DFT results

Formula	Theory	Remark	log10 of the reverse rate constant in s⁻¹ at 300 °C, per site at unit coverages
reaction ScCp2Cl* → Sc(cyclo[CCHCHCHCH])CpCl* + H* on Al/Sc-terminated Al3Sc(111)	harmonic transition-state theory on r2SCAN+rVV10//rev-vdW-DF2	the same calculation in rev-vdW-DF2 missed its lab check on barriers; an adsorbate's ring lies on the surface, and has nearly left its metal	-0.3